Computed values

Within HSE06, K2BeSe2 (Ibam) is found to have a calculated band gap Eg of 3.77 eV.